Simulation summary

crystal  space group  theory  magnetic moment per atom [μB per atom]
alpha-Li2MnSnS4  -  r2SCAN  0.00
Ti5In6  Immm, no. 71  r2SCAN  0.00
V5Mo4Fe  P4/mmm  r2SCAN  0.00
Fe2CoRhN  P4/mmm, no. 123  r2SCAN  1.70
TlTiF4  C2/c, no. 15  r2SCAN+U  0.00
CsCl-type GdAu  -  r2SCAN  0.00
BaAgPuO5  C2/c, no. 15  r2SCAN+U  0.00
Y2Fe15Al2  R-3m, no. 166  r2SCAN  1.93
KRhPu2S4  Cmcm, no. 63  r2SCAN  0.00
Zr2CoRu  P4/mmm, no. 123  r2SCAN  0.28
Fe2PdPt6  C2/m, no. 12  r2SCAN  0.99
Sc2Zn3Ge  Pmm2, no. 25  r2SCAN  0.02